DFT results

With r²SCAN ΔSCF on HSE06 geometries, we obtain for the mean line of the regular Ge atoms inside the Si0.25Ge0.75 in a stack of SiO₂ film on a relaxed Si₀.₂₅Ge₀.₇₅(001) substrate (remark: one small model of the interface; the alloy is an ordered stand-in) a Ge 2p core-level shift vs. GeH₄ gas (solid BE from the Si₀.₂₅Ge₀.₇₅ VBM, gas BE from the vacuum level) of -7.57 eV.
Calculations on a Zn atom (with a share of the trapped electrons; neighbours O at 1.88, 2.04 and 2.25 Å; nearest metal In at 2.86 Å; 1.59 Å from the defect) at an O vacancy (charge 0; the missing O was bonded to 2 In and 2 Zn; nearest metals Zn at 1.6 Å, In at 1.9 Å, In at 2.2 Å, Zn at 2.4 Å and In at 3.5 Å) in amorphous indium gallium zinc oxide with an atomic ratio of In:Ga:Zn = 2:1:1 with r2SCAN (remark: not checked against measurements; a learned potential made the glass; with the core hole its sign may differ) yield a Zn 1s BE shift (initial state only) vs. mean Zn BE of the defect-free film of 1.15 eV and an initial-state chemical shift of the Zn 1s XPS binding energy from the same atom's defect-free value of 1.25 eV.